the reaction TiF3* → TiF2* + F* on Si/Ti-terminated Ti5Si3(0001) was studied in harmonic transition-state theory on optB88-vdW//rev-vdW-DF2 (remark: the same calculation in rev-vdW-DF2 missed its lab check on barriers; the program warned about an electronic state), where its log10 of the forward rate constant in s⁻¹ (200 °C) equals 6.5, its log10 of the forward rate constant in s⁻¹ (300 °C) equals 7.6, its log10 of the forward rate constant in s⁻¹ (400 °C) equals 8.3 and its log10 of the backward rate constant in s⁻¹ (300 °C, per site at unit coverages) equals 4.3.
the step OH* → H* + O* on the Si-terminated Mo3Si(110) surface with an O precoverage of 17.7 nm⁻² (supercell area of 1.35 nm²) was studied in harmonic transition-state theory on r²SCAN+rVV10//rev-vdW-DF2 (remark: the same calculation in rev-vdW-DF2 missed its lab check on clean surfaces' barriers; the surface itself rearranges; the layer rearranges into a lower form than its reference; the layer has a lower arrangement that the search missed; the barrier may be too high, as the path starts above the reactants' lowest state; counts from the reactant's rearranged layer; the top may be too high, as its layer is in a higher form than the reactant's; may include a further rebuilding of the surface; may be too fast, as any rise to the separated fragments isn't counted), where its log10 of the forward rate constant in s⁻¹ (200 °C) equals -16.9, its log10 of the forward rate constant in s⁻¹ (300 °C) equals -11.8 and its log10 of the forward rate constant in s⁻¹ (400 °C) equals -8.2.
MoOF4* → MoF4* + O* on Mo(110) precovered with 10.7 O/nm² (supercell area of 1.12 nm²) was studied in harmonic transition-state theory on r²SCAN+rVV10//rev-vdW-DF2 (remark: the same calculation in rev-vdW-DF2 missed its lab check on clean surfaces' barriers; the layer rearranges into a higher form than its reference, and a lower one may exist; an adsorbed state may be short-lived; the layer has a lower arrangement that the search missed; may be too fast, as any rise to the separated fragments isn't counted), where its log10 of the forward rate constant in s⁻¹ (200 °C) equals 3.4, its log10 of the forward rate constant in s⁻¹ (300 °C) equals 5.1 and its log10 of the forward rate constant in s⁻¹ (400 °C) equals 6.2.
the reaction Si2H6* + Br* → SiH3SiH2* + HBr* on Mo/Si-terminated tetragonal MoSi2(110) was studied in harmonic transition-state theory on RPBE//rev-vdW-DF2 (remark: an adsorbate has partly split), where its log10 of the forward rate constant in s⁻¹ (200 °C, per site at unit coverages) equals 1.1, its log10 of the forward rate constant in s⁻¹ (300 °C, per site at unit coverages) equals 3.1, its log10 of the forward rate constant in s⁻¹ (400 °C, per site at unit coverages) equals 4.6 and its log10 of the backward rate constant in s⁻¹ (300 °C, per site at unit coverages) equals 11.3.
the reaction TaH2(NH3)Cp2* → TaH2(NH2)Cp2* + H* on N-terminated ε-TaN(10-11) was studied in harmonic transition-state theory on RPBE//rev-vdW-DF2 (remark: an adsorbate's ring lies on the surface, and has nearly left its metal; the saddle is mainly another motion than the bond's breaking), where its log10 of the forward rate constant in s⁻¹ (200 °C) equals 1.8, its log10 of the forward rate constant in s⁻¹ (300 °C) equals 3.9 and its log10 of the forward rate constant in s⁻¹ (400 °C) equals 5.5.
Within harmonic transition-state theory on r²SCAN+rVV10//rev-vdW-DF2, dissociation of adsorbed CHCHC into adsorbed CHC and CH on the Al-terminated (110) surface of D0₂₃ ZrAl3 (remark: the same calculation in rev-vdW-DF2 missed its lab check on barriers) is found to have a log10 of the forward rate constant in s⁻¹ (200 °C) of -0.3, a log10 of the forward rate constant in s⁻¹ (300 °C) of 2.0, a log10 of the forward rate constant in s⁻¹ (400 °C) of 3.7 and a log10 of the backward rate constant in s⁻¹ (300 °C, per site at unit coverages) of 5.1.
Within harmonic transition-state theory on RPBE//rev-vdW-DF2, the reaction MoCpN* + H* → MoN* + CpH* on Mo/N-terminated β-Mo2N(001) (remark: only an estimate, as no saddle converged) is found to have a log10 of the forward rate constant in s⁻¹ (200 °C, per site at unit coverages) of -20.9, a log10 of the forward rate constant in s⁻¹ (300 °C, per site at unit coverages) of -15.1, a log10 of the forward rate constant in s⁻¹ (400 °C, per site at unit coverages) of -11.1 and a log10 of the backward rate constant in s⁻¹ (300 °C, per site at unit coverages) of -4.3.
Within harmonic transition-state theory on r²SCAN+rVV10//rev-vdW-DF2, the reaction CF3C(O)2CHC(CF3)O* → hfac* + O* on Rh(100) (hfac: hexafluoroacetylacetonate) (remark: the same calculation in rev-vdW-DF2 missed its lab check on barriers; the barrier may be too low, as DFT didn't follow the whole path) is found to have a log10 of the forward rate constant in s⁻¹ (200 °C) of 7.9, a log10 of the forward rate constant in s⁻¹ (300 °C) of 8.8, a log10 of the forward rate constant in s⁻¹ (400 °C) of 9.4 and a log10 of the backward rate constant in s⁻¹ (300 °C, per site at unit coverages) of 1.3.
Within harmonic transition-state theory on rev-vdW-DF2, Si3H8(ads) → SiH3SiH2SiH2(ads) + H(ads) on Si-terminated TaSi2(10-12), CH3O-precovered at 7.9 nm⁻² (supercell area of 1.53 nm²) (remark: this method missed its lab check on clean surfaces' barriers; the surface itself rearranges; the layer rearranges into a lower form than its reference; an adsorbed state may be short-lived; it may split as it lands; the layer has a lower arrangement that the search missed; counts from the reactant's rearranged layer; the top may be too high, as its layer is in a higher form than the reactant's; the search may have missed a lower arrangement of the layer; may include a further rebuilding of the surface; getting through the layer probably has a higher barrier) is found to have a log10 of the forward rate constant in s⁻¹ (200 °C) of -1.2, a log10 of the forward rate constant in s⁻¹ (300 °C) of 0.8 and a log10 of the forward rate constant in s⁻¹ (400 °C) of 2.3.
the elementary step cyclo[CCH2CH2CHCHCH2CH2CH]* + O* -> cyclo[CCCH2CH2CHCHCH2CH2]* + OH* on the Ir(100) surface was studied in harmonic transition-state theory on optB88-vdW//rev-vdW-DF2 (remark: the same calculation in rev-vdW-DF2 missed its lab check on barriers), where its log10 of the forward rate constant in s⁻¹ (200 °C, per site at unit coverages) equals 10.7, its log10 of the forward rate constant in s⁻¹ (300 °C, per site at unit coverages) equals 11.1, its log10 of the forward rate constant in s⁻¹ (400 °C, per site at unit coverages) equals 11.4 and its log10 of the backward rate constant in s⁻¹ (300 °C, per site at unit coverages) equals 4.9.
the reaction CHNH* → HCN* + H* on Al/Cu-terminated θ-CuAl2(101) was studied in harmonic transition-state theory on optB88-vdW//rev-vdW-DF2 (remark: the same calculation in rev-vdW-DF2 missed its lab check on barriers), where its log10 of the forward rate constant in s⁻¹ (200 °C) equals 1.1, its log10 of the forward rate constant in s⁻¹ (300 °C) equals 3.2, its log10 of the forward rate constant in s⁻¹ (400 °C) equals 4.7 and its log10 of the backward rate constant in s⁻¹ (300 °C, per site at unit coverages) equals 2.3.
Within harmonic transition-state theory on optB88-vdW//rev-vdW-DF2, the reaction N2O* → N2* + O* on Ru(0001) precovered with 1.3 cod per nm² (1.59 nm² cell, cod: 1,5-cyclooctadiene) (remark: the same calculation in rev-vdW-DF2 missed its lab check on clean surfaces' barriers) is found to have a log10 of the forward rate constant in s⁻¹ (200 °C) of 12.4, a log10 of the forward rate constant in s⁻¹ (300 °C) of 12.6, a log10 of the forward rate constant in s⁻¹ (400 °C) of 12.7, a log10 of the backward rate constant in s⁻¹ (300 °C, per site at unit coverages) of -12.9 and a log10 of the reaction probability per collision from the gas (300 °C, if the layer doesn't block it) of 0.0.
Within harmonic transition-state theory on optB88-vdW//rev-vdW-DF2, the reaction Ti(N(CH3)2)2(Cp)* → Ti(N(CH3)2)2* + (Cp)* on Si/Ti-terminated C54-TiSi2(131) (axes a < b < c) (remark: the same calculation in rev-vdW-DF2 missed its lab check on barriers) is found to have a log10 of the forward rate constant in s⁻¹ (200 °C) of -6.5, a log10 of the forward rate constant in s⁻¹ (300 °C) of -3.0, a log10 of the forward rate constant in s⁻¹ (400 °C) of -0.5 and a log10 of the backward rate constant in s⁻¹ (300 °C, per site at unit coverages) of -11.0.
Within harmonic transition-state theory on r²SCAN+rVV10//rev-vdW-DF2, the reaction Hf(cyclo[CCHCHCHCH])Cp(NH)Cl* → Hf(cyclo[CCHCHCHCH])CpCl* + NH* on Hf/N-terminated HfN(100) (remark: the same calculation in rev-vdW-DF2 missed its lab check on barriers) is found to have a log10 of the forward rate constant in s⁻¹ (200 °C) of -3.8, a log10 of the forward rate constant in s⁻¹ (300 °C) of -0.9, a log10 of the forward rate constant in s⁻¹ (400 °C) of 1.1 and a log10 of the backward rate constant in s⁻¹ (300 °C, per site at unit coverages) of 7.7.
Within harmonic transition-state theory on r²SCAN+rVV10//rev-vdW-DF2, the reaction Ru(acac)2(CO)2* → Ru(acac)2(CO)* + CO* on Ru/Si-terminated CsCl-type RuSi(110) (acac: acetylacetonate) (remark: the same calculation in rev-vdW-DF2 missed its lab check on barriers) is found to have a log10 of the forward rate constant in s⁻¹ (300 °C) of 11.0 and a log10 of the forward rate constant in s⁻¹ (400 °C) of 11.4.
Within harmonic transition-state theory on optB88-vdW//rev-vdW-DF2, the reaction Co(Me-amd)2* → Co(Me-amd)* + Me-amd* on Co/Si-terminated CoSi(100) precovered with 14.1 Si per nm² (1.56 nm² cell, Me-amd: N,N'-dimethylacetamidinate) (remark: the same calculation in rev-vdW-DF2 missed its lab check on clean surfaces' barriers; the surface itself rearranges; the barrier may be far too high, as the path may not begin at the reactant's lowest pose; the saddle is mainly another motion than the bond's breaking; may be too fast, as any rise to the separated fragments isn't counted; DFT didn't follow the whole path) is found to have a log10 of the forward rate constant in s⁻¹ (200 °C) of -1.5, a log10 of the forward rate constant in s⁻¹ (300 °C) of 0.7 and a log10 of the forward rate constant in s⁻¹ (400 °C) of 2.2.
Within harmonic transition-state theory on RPBE//rev-vdW-DF2, *SiBr2CH3 → *SiBrCH3 + *Br on Mo5Si3(110) (Si-terminated) (remark: the saddle is mainly another motion than the bond's breaking) is found to have a log10 of the forward rate constant in s⁻¹ (200 °C) of 11.6, a log10 of the forward rate constant in s⁻¹ (300 °C) of 11.8, a log10 of the forward rate constant in s⁻¹ (400 °C) of 11.9 and a log10 of the backward rate constant in s⁻¹ (300 °C, per site at unit coverages) of 3.2.
the reaction Al(N(CH3)2)3* → Al(N(CH3)2)2* + N(CH3)2* on Al-terminated RuAl(100) precovered with 1.9 Me-amd per nm² (1.61 nm² cell, Me-amd: N,N'-dimethylacetamidinate) was studied in harmonic transition-state theory on rev-vdW-DF2 (remark: this method missed its lab check on clean surfaces' barriers; may be too fast, as any rise to the separated fragments isn't counted), where its log10 of the forward rate constant in s⁻¹ (200 °C) equals 4.5, its log10 of the forward rate constant in s⁻¹ (300 °C) equals 6.0, its log10 of the forward rate constant in s⁻¹ (400 °C) equals 7.1 and its log10 of the reaction probability per collision from the gas (300 °C, if the layer doesn't block it) equals 0.0.
the dissociation of adsorbed SiFN(CH3)2 into adsorbed SiN(CH3)2 and F on Ni/Si-terminated NiSi(010) (b < a < c setting) was studied in harmonic transition-state theory on RPBE//rev-vdW-DF2, where its log10 of the forward rate constant in s⁻¹ (200 °C) equals 7.3, its log10 of the forward rate constant in s⁻¹ (300 °C) equals 8.6, its log10 of the forward rate constant in s⁻¹ (400 °C) equals 9.4 and its log10 of the backward rate constant in s⁻¹ (300 °C, per site at unit coverages) equals 9.7.
the reaction Sc(cyclo[C(CH2)CHCHCHCH])* → Sc* + cyclo[C(CH2)CHCHCHCH]* on Sc/Si-terminated ScSi(010) (axes c < a < b) was studied in harmonic transition-state theory on rev-vdW-DF2 (remark: this method missed its lab check on barriers), where its log10 of the forward rate constant in s⁻¹ (200 °C) equals -3.5, its log10 of the forward rate constant in s⁻¹ (300 °C) equals -0.7, its log10 of the forward rate constant in s⁻¹ (400 °C) equals 1.3 and its log10 of the backward rate constant in s⁻¹ (300 °C, per site at unit coverages) equals 8.1.
Within harmonic transition-state theory on rev-vdW-DF2, the decomposition of Co(CO)2* to Co(CO)* + CO* on AlCl-covered Al/Co-terminated CoAl(110) at 5.5 AlCl/nm² (supercell area of 0.91 nm²) (remark: this method missed its lab check on clean surfaces' barriers; the layer rearranges into a higher form than its reference, and a lower one may exist; no saddle, as the path falls straight to the products) is found to have a log10 of the forward rate constant in s⁻¹ (200 °C) of 12.5, a log10 of the forward rate constant in s⁻¹ (300 °C) of 12.5 and a log10 of the forward rate constant in s⁻¹ (400 °C) of 12.5.
RhCl(CO)2_ads + H_ads → Rh(CO)2_ads + HCl_ads on mixed Al/Rh-terminated RhAl(110) pre-covered with 11.9 H per nm² (supercell area of 1.01 nm²) was studied in harmonic transition-state theory on RPBE//rev-vdW-DF2 (remark: may be too fast, as any rise to the separated fragments isn't counted), where its log10 of the forward rate constant in s⁻¹ (200 °C, per site at unit coverages) equals 1.0, its log10 of the forward rate constant in s⁻¹ (300 °C, per site at unit coverages) equals 3.3 and its log10 of the forward rate constant in s⁻¹ (400 °C, per site at unit coverages) equals 4.9.
the conversion of cyclo[CH(SiCl3)CHCHCHCH](ads) to Cp(ads) and SiCl3(ads) on HfSi(210) terminated by silicon (cell setting b < c < a) was studied in harmonic transition-state theory on r²SCAN+rVV10//rev-vdW-DF2 (remark: the same calculation in rev-vdW-DF2 missed its lab check on barriers), where its log10 of the forward rate constant in s⁻¹ (200 °C) equals 5.4, its log10 of the forward rate constant in s⁻¹ (300 °C) equals 6.6, its log10 of the forward rate constant in s⁻¹ (400 °C) equals 7.5, its log10 of the backward rate constant in s⁻¹ (300 °C, per site at unit coverages) equals -10.7 and its log10 of the reaction probability per collision from the gas (300 °C) equals -0.8.
the dissociation of adsorbed COH into adsorbed OH and adsorbed carbon on the Si-terminated ZrSi2(021) surface (axis setting c < a < b) was studied in harmonic transition-state theory on optB88-vdW//rev-vdW-DF2 (remark: the same calculation in rev-vdW-DF2 missed its lab check on barriers), where its log10 of the forward rate constant in s⁻¹ (200 °C) equals 9.3, its log10 of the forward rate constant in s⁻¹ (300 °C) equals 9.9, its log10 of the forward rate constant in s⁻¹ (400 °C) equals 10.2 and its log10 of the backward rate constant in s⁻¹ (300 °C, per site at unit coverages) equals -8.1.
Within harmonic transition-state theory on rev-vdW-DF2, splitting of CH2OH* into CH2* + OH* on the mixed cobalt/silicon-terminated CoSi2(110) surface (remark: this method missed its lab check on barriers) is found to have a log10 of the forward rate constant in s⁻¹ (200 °C) of 9.2, a log10 of the forward rate constant in s⁻¹ (300 °C) of 9.9, a log10 of the forward rate constant in s⁻¹ (400 °C) of 10.4 and a log10 of the backward rate constant in s⁻¹ (300 °C, per site at unit coverages) of -3.7.
*CH3NCH2 → *CH3NCH + *H on NiAl(100) (Al-terminated) was studied in harmonic transition-state theory on optB88-vdW//rev-vdW-DF2 (remark: the same calculation in rev-vdW-DF2 missed its lab check on barriers), where its log10 of the forward rate constant in s⁻¹ (200 °C) equals 8.1, its log10 of the forward rate constant in s⁻¹ (300 °C) equals 9.1, its log10 of the forward rate constant in s⁻¹ (400 °C) equals 9.9, its log10 of the backward rate constant in s⁻¹ (300 °C, per site at unit coverages) equals 4.8 and its log10 of the reaction probability per collision from the gas (300 °C) equals 0.0.